Computed values

tetragonal BaZrPb₂O₆ (No. 99) by AM05 (remark: doubtful: it includes the strain energy of another functional's geometry) → ΔH_f -2.10 eV per atom
monoclinic Ni₆CuAu (No. 10) by DFT (PBEsol) → ΔH_f 0.09 eV per atom